compound  space group  functional  vacuum work function [eV]
(001)-oriented YAu₃ surface  Pmmn  r²SCAN  4.31